Q: What does r2SCAN+U+rVV10 give for lithium dimolybdate in No. 2?
A: The energy of formation is -2.10 eV per atom.

Task: estimate the r2SCAN+rVV10 result for InPr5As4 in No. 63.
Answer: energy of formation -1.54 eV per atom

Task: estimate the DFT (r2SCAN) result for SnAu2BaSe4 in No. 114.
Answer: energy of formation -0.82 eV per atom

Task: estimate the DFT (r2SCAN) result for AuPO3 in No. 14.
Answer: energy of formation -1.50 eV per atom

Q: What does r2SCAN+rVV10 give for InBiS3 in No. 6?
A: The energy of formation is -0.57 eV per atom.

Q: What does DFT (r2SCAN) give for bismuth orthoborate in No. 198?
A: The energy of formation is -1.89 eV per atom.

Q: What does DFT (r2SCAN) give for Mo3VAl8N16H8 in No. 194?
A: The energy of formation is -0.95 eV per atom.

Task: estimate the DFT (r2SCAN) result for ThPbI6 in No. 163.
Answer: energy of formation -1.19 eV per atom